At the r2SCAN on HSE06 geometries level, Hg substituting for Si in 4H-SiC (P6<sub>3</sub>mc) (4H polytype, charge +1, spin 3/2, on the hexagonal site of Si, about C3v symmetry) (remark: such values missed their lab check; not corrected for spin contamination; values under 150 MHz may be the supercell's) shows a zero-field splitting D (spin-spin part only) of 99 MHz and a size of the zero-field splitting E (spin-spin part only) of 0.00 MHz.